With r2SCAN, we obtain for Si₃Ge (P-4m2) with a substitutional Te concentration of 3.8×10²⁰/cm³ (3.12% of Ge lattice sites) (ordered alloy, neutral dopants in a periodic supercell, undoped r2SCAN lattice parameters, without SOC) (remark: the same calculation in HSE06 missed its lab check) an optical effective mass for E ∥ c (pure host, rigid bands, equal electron count) of 0.426 m₀ and an optical effective mass perpendicular to the c axis (undoped host, rigid bands, same electron concentration) of 0.453 m₀.
With r2SCAN, we obtain for InN (P63mc) with O on 1.39% of the N sites (4.5×10²⁰ cm⁻³) (periodic array of neutral dopants, at the undoped r2SCAN lattice, no spin-orbit coupling) (remark: the same calculation in HSE06 missed its lab check) an optical effective mass for E ∥ c (pure host, rigid bands, equal electron count) of 0.314 m₀ and an optical effective mass perpendicular to the c axis (undoped host, rigid bands, same electron concentration) of 0.344 m₀.
With r2SCAN, we obtain for 2H-CdS (P6₃mc) with Br substituting for 2.78% of the S, 5.5×10²⁰ cm⁻³ (non-SOC calculation, ordered array of charge-neutral dopants, undoped r2SCAN+rVV10 cell parameters) (remark: the same calculation in HSE06 missed its lab check) an optical effective mass for E ∥ c (pure host, rigid bands, equal electron count) of 0.354 m₀ and an optical effective mass perpendicular to the c axis (undoped host, rigid bands, same electron concentration) of 0.387 m₀.
With r2SCAN, we obtain for GaAlAs₂ (P-4m2) with a substitutional Cd concentration of 6.8×10²⁰/cm³ (6.25% of Ga lattice sites) (ordered alloy, neutral dopants in a periodic supercell, undoped r2SCAN lattice parameters, without SOC) (remark: the same calculation in HSE06 missed its lab check) a c-axis optical effective mass of the pure host with the Fermi level rigidly shifted to give the same hole density of 0.482 m₀ and a rigid-band in-plane (⊥ c) optical effective mass of the undoped host at the same hole density of 0.485 m₀.
With LAK on r2SCAN+rVV10 geometries, we obtain for 2H-MoSe₂:Sb (P63/mmc, 6.25% Se-site substitution, [Sb] = 2.0×10²¹ cm⁻³) (bulk layered structure, periodically repeated neutral impurities, r2SCAN+rVV10 lattice of the pure host, spin-orbit coupling not included) (remark: the same calculation in HSE06 missed its lab check) a c-axis optical effective mass of the pure host with the Fermi level rigidly shifted to give the same hole density of 1.57 m₀ and a rigid-band in-plane (⊥ c) optical effective mass of the undoped host at the same hole density of 0.903 m₀.
With r2SCAN, we obtain for 2H-CdSe (P6₃mc) doped with Br at 6.25% of the Se sites (1.1×10²¹ Br per cm³) (non-SOC calculation, ordered array of charge-neutral dopants, undoped r2SCAN+rVV10 cell parameters) (remark: the same calculation in HSE06 missed its lab check) an optical effective mass for E ∥ c (pure host, rigid bands, equal electron count) of 0.449 m₀ and an optical effective mass perpendicular to the c axis (undoped host, rigid bands, same electron concentration) of 0.481 m₀.
With TASK on r2SCAN geometries, we obtain for hexagonal ZnO (P63mc) in which Bi substitutes for 1.39% of the Zn (dopant concentration 5.9×10²⁰ cm⁻³) (periodically repeated neutral dopants, lattice constants fixed at the undoped r2SCAN values, no SOC) (remark: the same calculation in HSE06 missed its lab check) an optical effective mass for E ∥ c (pure host, rigid bands, equal electron count) of 0.386 m₀ and an optical effective mass perpendicular to the c axis (undoped host, rigid bands, same electron concentration) of 0.404 m₀.
Calculations on GaAlAs₂ (P-4m2) with a substitutional Mg concentration of 3.4×10²⁰/cm³ (3.12% of Al lattice sites) (ordered alloy, neutral dopants in a periodic supercell, undoped r2SCAN lattice parameters, without SOC) with r2SCAN (remark: the same calculation in HSE06 missed its lab check) yield a c-axis optical effective mass of the pure host with the Fermi level rigidly shifted to give the same hole density of 0.465 m₀ and a rigid-band in-plane (⊥ c) optical effective mass of the undoped host at the same hole density of 0.469 m₀.
Calculations on phosphorus-doped SnO₂ (P42/mnm) with [P_Sn] = 5.7×10²⁰ cm⁻³ (2.08% of that sublattice) (periodically repeated neutral dopants, lattice constants fixed at the undoped r2SCAN values, no SOC) with r2SCAN (remark: the same calculation in HSE06 missed its lab check) yield an optical effective mass for E ∥ c (pure host, rigid bands, equal electron count) of 0.303 m₀ and an optical effective mass perpendicular to the c axis (undoped host, rigid bands, same electron concentration) of 0.369 m₀.
Calculations on GaAlAs2 (P-4m2) with Zn on 3.12% of the Ga sites (3.4×10²⁰ cm⁻³) (ordered alloy, periodic array of neutral dopants, at the undoped r2SCAN lattice, no spin-orbit coupling) with r2SCAN (remark: the same calculation in HSE06 missed its lab check) yield a c-axis optical effective mass of the pure host with the Fermi level rigidly shifted to give the same hole density of 0.465 m₀ and a rigid-band in-plane (⊥ c) optical effective mass of the undoped host at the same hole density of 0.469 m₀.
With TASK on r2SCAN+rVV10 geometries, we obtain for 2H-MoTe₂:Sb (P63/mmc, 6.25% Te-site substitution, [Sb] = 1.6×10²¹ cm⁻³) (bulk layered structure, periodically repeated neutral impurities, r2SCAN+rVV10 lattice of the pure host, spin-orbit coupling not included) (remark: the same calculation in HSE06 missed its lab check) a c-axis optical effective mass of the pure host with the Fermi level rigidly shifted to give the same hole density of 2.56 m₀ and a rigid-band in-plane (⊥ c) optical effective mass of the undoped host at the same hole density of 1.01 m₀.
Calculations on HfS2 (P-3m1) with N on 5.56% of the S sites (1.7×10²¹ cm⁻³) (bulk layered crystal, periodic array of neutral dopants, at the undoped r2SCAN+rVV10 lattice, no spin-orbit coupling) with LAK on r2SCAN+rVV10 geometries (remark: the same calculation in HSE06 missed its lab check) yield a c-axis optical effective mass of the pure host with the Fermi level rigidly shifted to give the same hole density of 0.611 m₀ and a rigid-band in-plane (⊥ c) optical effective mass of the undoped host at the same hole density of 1.26 m₀.